| compound | case | theory | remark | defect-induced change in the 4f binding energy of one hafnium atom 2.9 Å from the center of the defect (initial-state model, relative to the perfect crystal) [eV] | defect-induced change in the 4f binding energy of one hafnium atom 3.1 Å from the center of the defect (initial-state model, relative to the perfect crystal) [eV] | defect-induced change in the 4f binding energy of one hafnium atom 4.6 Å from the center of the defect (initial-state model, relative to the perfect crystal) [eV] |
|---|---|---|---|---|---|---|
| monoclinic HfO2 | lanthanum atom occupying a hafnium lattice site adjacent to a tin atom occupying a hafnium lattice site, charge state -1 | DFT (r2SCAN) | such values missed their lab check, which had only other elements | -0.44 | -0.24 | -0.36 |